Q: What does r2SCAN give for the (101̄0) facet of Nb-Co-Ni compound Nb₂CoNi₃ (space group P6₃/mmc) (8.2 Å thick film) (remark: doubtful)?
A: The surface energy is 2.46 J/m2.

Q: What does PBEsol give for the (101̄0) facet of Hf₂AlB₆ (hafnium aluminum boride) (space group P6/mmm) (13.9 Å thick film)?
A: The near-Fermi-level density of states (DOS, window half-width ≈ 0.2 eV) is 0.291 states/eV per atom.

Q: What does WC give for Na₃BrI₂ (space group I4/mmm)?
A: The conduction-band effective mass is 0.34 mₑ.

Q: What does PBEsol+DMFT give for Mn₃Zr₃Ge₂Si (101̄0) (space group P6̄2m) (5.7 Å thick film)?
A: The maximum PM-phase persistent d-shell moment is 3.016 μ_B and the max. d-shell μ_inst is 3.304 μ_B.

Task: estimate the PBEsol result for Sn_Pt in platinum (Pt) (space group Fm3̄m) (1 out of 27).
Answer: near-Fermi-level density of states (DOS, window half-width ≈ 0.4 eV) 1.321 states/eV per atom

Q: What does r2SCAN give for Be_Ge in 2H-germanium (x_Be = 25%)?
A: The a-axis length is 3.701 Å, the c lattice constant is 6.804 Å, the average distance from the impurity site to the 4 nearest atoms is 2.330 Å and the relative change in volume per atom is -11.50 %.

Task: estimate the r2SCAN+D3(BJ) result for silver sulfide (Ag₂S) (space group P2₁2₁2₁) (remark: doubtful: it includes the strain energy of another functional's geometry).
Answer: heat of formation -0.14 eV atom⁻¹
In experiments on Ag2S (α), the formation enthalpy is -33 kJ/mol (298.15 K).

Task: estimate the r2SCAN+rVV10 result for Sn_Te in 1T-hafnium ditelluride (1 out of 18).
Answer: near-Fermi-level density of states (DOS, window half-width ≈ 0.4 eV) 0.306 states/eV per atom

Task: estimate the PBEsol result for the (001) facet of NbNiGe (niobium nickel germanide) (space group I4/mmm) (19.3 Å thick film).
Answer: near-Fermi-level density of states (DOS, window half-width ≈ 0.2 eV) 0.689 states/eV per atom

Task: estimate the PBEsol+U result for calcium metavanadate (CaV₂O₆) (space group C2/m).
Answer: calculated max. energy gap near EF 3.091 eV and calculated E_LUMO − E_HOMO 3.091 eV

Q: What does PBEsol give for BaMgAgGe₂ (barium magnesium silver germanide) (space group I4̄m2)?
A: The near-Fermi-level density of states (DOS, window half-width ≈ 0.2 eV) is 0.264 states/eV per atom, the Hill-averaged shear modulus GH is 39.11 GPa, the isotropic Young's modulus in the Voigt–Reuss–Hill (VRH) scheme is 95.58 GPa, the C11 is 105.8 GPa, the C12 is 29.32 GPa and the C13 is 38.01 GPa.

Task: estimate the PBEsol+DMFT result for La substituting for Sr in BaSrMnO4 (space group I4mm) (1 in 4).
Answer: maximum PM-phase persistent d-shell moment 3.434 μ_B and max. d-shell μ_inst 3.605 μ_B

Task: estimate the PBEsol result for the Sr-Cu compound SrCu (space group Pnma).
Answer: near-Fermi-level density of states (DOS, window half-width ≈ 0.4 eV) 0.552 states/eV per atom

Task: estimate the PBEsol result for the (001) facet of RbZnI₃ (rubidium zinc iodide) (space group C2/m) (5.8 Å thick film).
Answer: calculated smallest direct gap 3.573 eV

Task: estimate the HSE06 result for the (010) facet of Hf₂NiGe₂ (hafnium nickel germanide) (space group C2/m) (7.8 Å thick film).
Answer: near-Fermi-level density of states (DOS, window half-width ≈ 0.2 eV) 0.559 states/eV per atom

Task: estimate the r2SCAN result for SnSi₃Ge₄C₈ (space group Fmm2).
Answer: average volume per atom 11.7 Å³/atom

Q: What does MVS give for corundum-type titanium(III) oxide (112̄0) (space group R3̄c) (10.1 Å thick film)?
A: The E_vac − E_VBM is 3.69 eV.

Task: estimate the N12 result for the (001) facet of Sc-Pd-Au compound ScPd₄Au₅ (space group P1̄) (6.1 Å thick film) (remark: doubtful: it includes the strain energy of another functional's geometry).
Answer: surface energy 1.29 J/m2

Q: What does PBEsol give for Hg₃S₂Te (010) (space group Cc) (6.5 Å thick film)?
A: The electron affinity χ is 4.37 eV.

Q: What does LDA+U give for MnSeF (space group P3m1)?
A: The near-Fermi-level density of states (DOS, window half-width ≈ 0.2 eV) is 0.399 states/eV per atom, the ⟨vF⟩ is 3.251 10⁵ m/s, the spin polarization near EF is 61.60 % and the highest spin magnetic moment among all atomic sites is 4.300 μ_B.

Q: What does r2SCAN give for the Ta-Ni compound Ta₃Ni (space group Pm3̄n)?
A: The a-axis length is 5.065 Å.

Task: estimate the HSE06 result for V_O⁰ (2-fold site) in BaPbHf₂O₆ (barium lead hafnium oxide) (space group Amm2) (30 atoms per supercell).
Answer: average nearest-neighbor outward relaxation at the defect site 0.061 Å and maximum displacement of a host atom from its unrelaxed position 0.819 Å

Task: estimate the HSE06 result for KCN₆O₂ (010) (space group P1̄) (12.1 Å thick film).
Answer: calculated smallest direct gap 4.614 eV

Task: estimate the PBEsol result for the (001) facet of Hf-Sn compound Hf₂Sn (space group I4/mmm) (19.2 Å thick film).
Answer: surface energy 2.75 J/m2